Computed values

1. Al7BN8 (Cm, #8), Ba dopant on an Al site (BaAl), an ordered alloy, on the 4b site with 4 N neighbours at a mean 1.90 Å: DD-RSH-CAM shortest Ba–N bond length, q = -1 2.37 angstrom, off-centre displacement of the Ba atom at charge -1 0.14 angstrom